DFT results

* GeIr<sub>3</sub>Si<sub>2</sub>Ti<sub>3</sub> (No. 174): DFT (PBEsol) (remark: doubtful: the cell and its end members may not have kept one structure) energy of mixing from TiIrGe and TiIrSi in the P-62m structure -14.62 meV/atom